{"compound": "amorphous InGaZnO4 of low density (5.24 g/cm³)", "system": "Ga atom (with a share of the trapped electrons; neighbours O at 1.84, 1.88 and 1.89 Å; nearest metal Zn at 2.56 Å; 1.67 Å from the defect) at an O vacancy holding one H (charge -1; as H on metal; the missing O was bonded to 1 Ga and 2 Zn; nearest metals Zn at 1.3 Å, Zn at 1.6 Å, Ga at 1.7 Å, In at 3.1 Å and Zn at 3.5 Å)", "method": "r²SCAN", "remark": "such values missed their lab check; a learned potential made the glass; metals trap two of the electrons, and in HSE06 such forms are almost never as stable as charge +1", "NQCC C_Q for Ga-71 [MHz]": -8.0, "electric field gradient asymmetry parameter": 0.56}
{"compound": "Ga₂O₃ in the amorphous phase", "system": "Ga atom (bonded to 4 O; 3.45 Å from the defect) at an O vacancy holding one H (charge -1; as H on metal; the missing O was bonded to 3 Ga; nearest metals Ga at 1.5 Å, Ga at 1.7 Å, Ga at 2.2 Å, Ga at 2.9 Å and Ga at 3.4 Å)", "method": "LAK on r²SCAN geometries", "remark": "such values missed their lab check; a learned potential made the glass; metals trap two of the electrons, and in HSE06 such forms are almost never as stable as charge +1; includes a lasting rearrangement of the glass", "NQCC C_Q for Ga-71 [MHz]": -22.6}
{"compound": "non-crystalline In–Ga–Zn oxide with [In]:[Ga]:[Zn] = 1:1:2", "system": "Ga atom (bonded to 4 O at 1.80 to 1.92 Å) (the higher in coupling of 2 such), defect-free, quenched sample 2", "method": "LAK on r²SCAN geometries", "remark": "such values missed their lab check; a learned potential made the glass", "NQCC C_Q for Ga-71 [MHz]": 23.7}
{"compound": "amorphous Ga-Zn-O with Ga:Zn = 5:1", "system": "Ga atom (bonded to 5 O; 2.37 Å from the defect) at interstitial H (charge +1; as a hydroxyl; nearest metals Ga at 2.4 Å, Zn at 2.4 Å, Ga at 2.6 Å, Ga at 3.1 Å and Ga at 3.2 Å)", "method": "r²SCAN", "remark": "such values missed their lab check; a learned potential made the glass", "NQCC C_Q for Ga-71 [MHz]": -10.3, "electric field gradient asymmetry parameter": 0.17}
{"compound": "amorphous In-Ga-O with In:Ga = 1:5", "system": "Ga atom (bonded to 4 O at 1.83 to 1.86 Å) (the 3rd highest in coupling of 3 such), defect-free, quenched sample 2", "method": "LAK on r²SCAN geometries", "remark": "such values missed their lab check; a learned potential made the glass", "NQCC C_Q for Ga-71 [MHz]": -18.1}
{"compound": "amorphous Ga-Zn oxide (Ga:Zn = 2:1)", "system": "Ga atom (bonded to 4 O; 3.57 Å from the defect) at interstitial H (charge +1; as a hydroxyl; nearest metals Ga at 2.2 Å, Ga at 2.3 Å, Ga at 2.6 Å, Ga at 2.8 Å and Ga at 3.4 Å)", "method": "r²SCAN", "remark": "such values missed their lab check; a learned potential made the glass", "NQCC C_Q for Ga-71 [MHz]": 22.6, "electric field gradient asymmetry parameter": 0.39}
{"compound": "amorphous In-Ga-Zn oxide (In:Ga:Zn = 2:1:1)", "system": "Ga atom (neighbours O at 1.88, 1.89, 1.99 and 2.23 Å; H at 1.64 Å; nearest metal Zn at 2.93 Å; 1.64 Å from the defect) at an O vacancy holding one H (charge -1; as H on metal; the missing O was bonded to 1 In, 1 Ga and 1 Zn; nearest metals In at 2.2 Å, In at 2.6 Å, Ga at 3.3 Å, Zn at 3.6 Å and Ga at 3.8 Å)", "method": "LAK on r²SCAN geometries", "remark": "such values missed their lab check; a learned potential made the glass; it may ionize in a larger cell; metals trap two of the electrons, and in HSE06 such forms are almost never as stable as charge +1; includes a lasting rearrangement of the glass", "NQCC C_Q for Ga-71 [MHz]": -25.7, "electric field gradient asymmetry parameter": 0.65}
{"compound": "non-crystalline In–Ga–Zn oxide with [In]:[Ga]:[Zn] = 1:3:6", "system": "Ga atom (bonded to 4 O; 3.93 Å from the defect) at an O vacancy (charge 0; the missing O was bonded to 2 In, 1 Ga and 1 Zn; nearest metals Zn at 1.8 Å, In at 1.8 Å, Ga at 2.3 Å, In at 2.6 Å and Zn at 3.3 Å)", "method": "HSE06 on r²SCAN geometries", "remark": "such values missed their lab check; a learned potential made the glass; it may ionize in a larger cell", "NQCC C_Q for Ga-71 [MHz]": 18.7}